Computed values

HgZnSSe [R3m], (11-20) surface, 4.0 Å film by r2SCAN meta-GGA -> calculated smallest direct gap 2.143 eV